Simulation summary

r²SCAN gives monoclinic RbTlCO3 (C2/m) a mean Bader basin volume (Rb) of 27.3 Å³, a mean Bader basin volume (Tl) of 35.0 Å³, a mean Bader basin volume (C) of 3.5 Å³ and a mean Bader basin volume (O) of 16.5 Å³. r2SCAN+rVV10 gives orthorhombic La2AuGaSe5 (Cmc2_1) a field gradient Vzz (Ga) of -4.07 ×10²¹ V/m², a field gradient's asymmetry (Ga) of 0.85, a quadrupole coupling size (Ga) of 16.8 MHz and a highest NQR line (Ga) of 9.37 MHz. r²SCAN predicts that orthorhombic Ti2VB4 (Immm) has a quadrupole coupling size (V) of 4.64 MHz and a highest NQR line (V) of 0.913 MHz. r²SCAN predicts that Sr3Pd2Au3 (Cmcm) has a width of hyperbolic range of 0.00 eV and a mean interband ε2 from 800 to 2500 nm of 26.